DFT results

Tin-site vanadium in rutile SnO2 (in the q = +1 charge state) was studied in HSE06 (remark: rough, as an atom is too loosely held to be harmonic), where its harmonic vanadium–oxygen stretch constant for the 4 closest oxygen atoms equals 2.2 eV/Å² and its V–O stretching force constant for the 5th to 6th nearest O atoms equals -0.3 eV/Å².